Simulation summary

When a beryllium/InAlAs$_2$(110) stack is calculated with r2SCAN with HSE06 band edges (remark: this method failed a lab check: a barrier's change between two contacts on one III–V crystal; this method failed a lab check: a barrier's change between two nitrides or other such compounds on Si or Ge), the φ$_{Bn}$ is 0.25 eV and the φ$_{Bp}$ is 1.11 eV.
We ran r2SCAN with HSE06 band edges on an ErPt$_2$/zinc oxide (10$\bar{1}$0) stack (remark: this method failed its lab check; 4f levels left out) and found that its φ$_{Bn}$ is -0.24 eV and its φ$_{Bp}$ is 2.74 eV.
When iridium(111)/scheelite-type calcium tungstate (112) is calculated with r2SCAN+rVV10 with HSE06 band edges, the φ$_{Bn}$ is 1.99 eV.
We ran r2SCAN with HSE06 band edges on a copper dialuminide/cadmium sulfide (0001) stack (remark: this method failed its lab check) and found that its φ$_{Bn}$ is -0.20 eV and its φ$_{Bp}$ is 2.36 eV.
When the a-La$_{0.7}$B$_{0.3}$O$_{1.5}$/silicon interface is calculated with r2SCAN with hybrid band edges (remark: a learned potential made the glass; this method failed its lab check), the conduction band offset (insulator minus the semiconductor) is 2.411 eV and the valence band offset (barrier for holes from the semiconductor into the insulator) is 2.474 eV.
We ran r2SCAN with HSE06 band edges on a palladium ditelluride/aluminum nitride (000$\bar{1}$) stack (remark: this method failed its lab check) and found that its φ$_{Bn}$ is 2.82 eV and its φ$_{Bp}$ is 2.79 eV.
We ran r2SCAN with HSE06 band edges on a TiAl$_2$/InAlAs$_2$(110) stack (remark: this method failed its lab check) and found that its φ$_{Bn}$ is 0.39 eV and its φ$_{Bp}$ is 0.97 eV.
We ran r2SCAN with HSE06 band edges on a pentatungsten trisilicide/cadmium telluride (001) stack (remark: this method failed its lab check) and found that its φ$_{Bn}$ is 0.08 eV and its φ$_{Bp}$ is 1.16 eV.
When monolayer ZrNCl on AuAl2(111) is calculated with r2SCAN+rVV10 with HSE06 band edges (remark: this method failed a lab check: a barrier's change between two contacts, against spectra), the φ$_{Bn}$ is 0.123 eV and the φ$_{Bp}$ is 2.758 eV.
When platinum(111)/monazite-type lanthanum phosphate (010) is calculated with r2SCAN+rVV10 with HSE06 band edges, the φ$_{Bn}$ is 4.52 eV.
When I4/mmm La2BiO2(103) on I41/amd TbPO4(110) is calculated with r2SCAN+rVV10 with HSE06 band edges (remark: this method failed a lab check: a barrier's change between two metals on one substrate; 4f levels left out), the φ$_{Bn}$ is 2.83 eV and the φ$_{Bp}$ is 5.07 eV.
When V3Si on Si(001), with segregated P is calculated with r2SCAN with HSE06 band edges (remark: this method failed its lab check), the φ$_{Bn}$ is 0.54 eV and the φ$_{Bp}$ is 0.58 eV.